DFT results

We ran r²SCAN+rVV10 shifted to the HSE06 gap on MgAsS3 (C2/m) and found that its direct absorption edge (α = 1 μm⁻¹) is 3.39 eV, its theoretical excess of the optical onset over the energy gap is 0.22 eV, its direct absorption edge (α = 10 μm⁻¹) is 3.61 eV, its direct contribution to the absorption coefficient at 589 nm is 0.00 per μm and its ideal PCE at 0.5 μm absorber thickness (direct transitions only) is 1.7 %.